SiF3N(CH3)2 adsorbed on Si-terminated NbSi2(10-12)
functional: rev-vdW-DF2
C–N bond length in the adsorbate: 1.48 Å
N–Si bond length in the adsorbate: 1.73 Å
longest Si-F bond length in the adsorbate: 1.59 Å

one nitrogen atom per cell adsorbed on Si-terminated fluorite CoSi2(111), cut with its top layer 0.77 Å above the next (Co) layer, 147 Å² surface cell
functional: PBEsol + Boltzmann transport
remark: the same calculation in r2SCAN missed its lab check on pure metals
complement of the specularity parameter, 1 - p (0 for specular scattering): 0.742
(ρ − ρ_bulk)·d per surface of a thick film: 13.79 μΩ cm nm
per-defect diffuse scattering cross section: 59.9 Å²
Δ(ρt)/n_d with n_d in nm⁻² (clean surface as reference): 11.13 μΩ cm nm

dissociation of adsorbed CF2O into adsorbed CFO and F on Rh(211)
functional: rev-vdW-DF2
remark: not checked against measurements
reaction energy with each species adsorbed separately: -1.00 eV

pristine RuAl(110), C atom (in CH3Ga; bonded to 3 H and Ga) of reacted GaMe3 (split into CH3Ga (on Ru), CH3 (on Ru) and CH3 (on Al and Ru)), coverage 1.00 per nm²
functional: r2SCAN ΔSCF on r2SCAN+rVV10 geometries
remark: its lab check passed, but had no case like this; other products may be lower
C 1s BE (vs. E_F, one-point calibration to experiment): 283.81 eV

bare Ru(0001) surface, HfCl4 adsorbed on a full inhibitor layer of butylamine (bound by BuNH2 → C4H10N* + ½ H2; 2.5 per nm²), less one molecule per cell,, 1.57 nm² cell
functional: r2SCAN+rVV10
nearest-neighbor distance from the molecule's Cl to surface Ru: 2.55 Å
nearest-neighbor distance from the molecule's Hf to surface Ru: 2.45 Å
Δz of the precursor's Hf from the undisturbed layer's top heavy atom, positive above it: -2.0 Å
total Bader charge of the adsorbed molecule: -0.58 e

one HF molecule on free-standing single-layer graphene with one N-substituted nanopore (six C atoms of one ring removed, 6 edge C → N)
functional: RPBE-D3(0) on r2SCAN+rVV10 geometries
remark: r2SCAN+rVV10 missed its lab check on the few such cases measured
energy of the physisorbed state relative to the separated adsorbate and surface: -0.510 eV

methylated amorphous SiO2 as a model for SiOCH, with 2.8 Si–CH3 nm⁻² and 1.4 OH nm⁻², reaction Ru(acac)2(CO)2 → Ru(acac)2(CO)* + CO (Ru(acac)2(CO)2 = bis(acetylacetonato)dicarbonylruthenium), 1.45 nm² cell
functional: rev-vdW-DF2//r2SCAN+rVV10
remark: r2SCAN+rVV10 missed its lab check on barriers; one patch of a glass that a learned potential made; the slab may have a lower form
activation energy from the adsorbed state: 1.88 eV
apparent barrier (transition state vs. separated reactants): 0.91 eV

isolated neutral Si–Br atom pair, lowest electronic state found, relative to the separate atoms
functional: scalar-relativistic r2SCAN
remark: not checked against measurements
E_int at R = 1.8 Å: -1.566 eV
E_int at R = 2 Å: -3.475 eV

non-crystalline TiO2 with 4.1 surface OH groups per square nanometer, reaction Ru(tmm)(CO)3 → Ru(tmm)(CO)2* + CO (Ru(tmm)(CO)3 = tricarbonyl(trimethylenemethane)ruthenium) at a full inhibitor layer of pyridine (bound by pyridine + H* → C5H6N*; 1.4 per nm²), 1.46 nm² cell
functional: r2SCAN+rVV10
remark: not checked against measurements; an unconfirmed saddle; one patch of a glass that a learned potential made; the reference layer relaxed to a lower form
apparent barrier (transition state vs. separated reactants): 1.01 eV
activation energy from the adsorbed state: 1.75 eV
ΔE‡ shift of the TS level by the inhibitor (inhibited − uninhibited, best site on each): 0.03 eV

AlAs (F-43m, No. 216), perfect dislocation of pure screw character, Burgers vector 1/2⟨110⟩, line along ⟨110⟩, core structure: glide set, reconstructed with a double period, dipole array with cores 20 Å apart
functional: r²SCAN
remark: not checked against measurements
shortest Al-As bond length at the dislocation core: 2.40 Å
longest Al–As bond length in the core: 2.60 Å
d_As-As (core): 2.60 Å
d_Al-Al (core): 2.74 Å

Cu2O(100) model of the Cu native oxide, with 5.6 bridging OH sites per nm², reaction [C4H12NSi]* + Ru(tmm)(CO)3 → [C4H12NSi]Ru(tmm)(CO)2* + CO (Ru(tmm)(CO)3 = tricarbonyl(trimethylenemethane)ruthenium) at a full inhibitor layer of bis(dimethylamino)dimethylsilane (bound by SiMe2(NMe2)2 + H* → SiC4H12N* + C2H7N; 1.4 per nm²), 1.43 nm² cell
functional: r2SCAN+rVV10
remark: an unconfirmed saddle
d_TS(Ru–N), reacting atoms: 2.91 Å
d_TS(Ru–C), reacting atoms: 2.64 Å

Mo segregated to the coincidence interface between Ru(0001) and Ta-terminated TaN(0001) in the WC structure, most stable site, one solute atom per 1.01 nm², matched at 16:13 surface cells, rotated by 13.9°, TaN strained by 2.2% and 2.2%
functional: r²SCAN
remark: an idealized interface, with no sites tried inside the TaN
distance from the Mo solute to the nearest Ru atom: 2.61 Å
Bader charge of the molybdenum solute: 0.86 e
Voronoi volume of the Mo solute: 13.8 Å³